Simulation summary

At the r2SCAN level, the (001) face of intermetallic Co₆Cu in C2/m, no. 12 (22.0 Å film) shows a net moment of 1.6 μB per atom. According to HSE06, TlFeBr4 in Pnna (remark: not the ground state) has a net moment of 0.8 μB per atom. At the r2SCAN level, a thin film exposing the (111) face of titanium indium nitride (Ti₆In₂N) (about 10 Å thick (on the ordered crystal's own axes), with Al for the outermost In) shows a net moment of 0.4 μB per atom. According to PBEsol, a thin film exposing the (101̄0) face of intermetallic La₃RhNi₂Sn₃ (about 13 Å thick (on the ordered crystal's own axes), with Pr for the outermost La) has a net moment of 0.3 μB per atom.